With DFT-r2SCAN, we obtain for AuO2Pb (space group #2) a field gradient Vzz (Pb) of -43.4 ×10²¹ V/m² and a field gradient's asymmetry (Pb) of 0.20.
Calculations on CoFeZr2 (space group #123) with DFT-r2SCAN yield an absorption of a small sphere in water (400 to 700 nm) of 12 μm²/μm³ and an absorption of a small sphere in water (700 to 1350 nm) of 6.1 μm²/μm³.
With DFT-r2SCAN, we obtain for Ba3Ir2Zn (space group #14) a states at the Fermi level of 0.42 per eV per atom.
Calculations on Ni2Y7Zn (space group #127) with DFT-r2SCAN yield an electrons per atom (filled shells, Y 4d) of 2.2, a band centre from the Fermi level (filled shells, Y 4d) of -1.26 eV, an electrons per atom (filled shells, Ni 3d) of 8.9, a band centre from the Fermi level (filled shells, Ni 3d) of -1.95 eV, an electrons per atom (filled shells, Zn 3d) of 9.9 and a band centre from the Fermi level (filled shells, Zn 3d) of -7.05 eV.
With r2SCAN+rVV10, we obtain for CoCs2Pd2Se4 (space group #69) an energy above hull of 30 meV/atom, a cohesive energy of 3.71 eV/atom and a density of 5.64 g/cm³.
With r2SCAN with spin–orbit coupling, we obtain for CoMo2Ni (space group #25) an orbital moments (spins along a, Co) of 0.054 μB, an orbital moments (spins along a, Ni) of 0.009 μB, an orbital moments (spins along b, Co) of 0.058 μB and an orbital moments (spins along b, Ni) of 0.004 μB.
With DFT-r2SCAN, we obtain for Ba2Ga5Sn3 (space group #115) an interband ε2 (0.5 eV) of 54, an interband ε2 (0.75 eV) of 36, an interband ε2 (1 eV) of 26, an interband ε2 (1.25 eV) of 23, an interband ε2 (1.5 eV) of 22 and an interband ε2 (2 eV) of 31.
With DFT-r2SCAN, we obtain for C6NbSc3Ta2 (space group #12) an interband ε2 (3 eV) of 9.7 and an interband ε2 (5 eV) of 9.9.
Calculations on FrGaO8Se2 (space group #12) with DFT-r2SCAN yield an energy of formation of -1.22 eV per atom.
With DFT-r2SCAN, we obtain for Cu3O2Rb (space group #164) a field gradient Vzz (Rb) of 0.81 ×10²¹ V/m², a field gradient's asymmetry (Rb) of 0.00, a quadrupole coupling size (Rb) of 2.63 MHz, a highest NQR line (Rb) of 1.31 MHz, a field gradient Vzz (Cu) of -7.13 ×10²¹ V/m² and a field gradient's asymmetry (Cu) of 0.10.
Calculations on Cu5Y2Zn5 (space group #47) with DFT-r2SCAN yield a resistivity times mean free path along worst axis of 15.3 ×10⁻¹⁶ Ω m².
Calculations on LiCrAl6 (space group P4/mmm) with DFT-r2SCAN yield a permittivity at 633 nm (ε1) of -3.6 and a permittivity at 633 nm (ε2) of 43.
Calculations on SrCaGe2N4 (space group I-4) with DFT-r2SCAN yield a mean electron mass of 0.33 electron masses.
With r2SCAN+rVV10, we obtain for germanium(IV) sulfate (space group #12) a distance to the next valence band of 0.00 eV.
Calculations on La2Pd4Si3Sn (space group #115) with DFT-r2SCAN yield a mean Bader charge (La) of 1.61 e, a mean Bader charge (Pd) of -0.93 e, a mean Bader charge (Sn) of 0.28 e and a mean Bader charge (Si) of 0.07 e.
Calculations on AgAuCl6Rb2 (space group #139) with r2SCAN+rVV10 shifted to the HSE06 gap yield a refractive index at long wavelengths of 2.92, an electronic permittivity of 8.51, a birefringence at long wavelengths of 1.240, a birefringence at 589 nm of 1.145, an onset of direct absorption at 1 per μm of 0.98 eV and a calculated onset above band gap of 0.15 eV.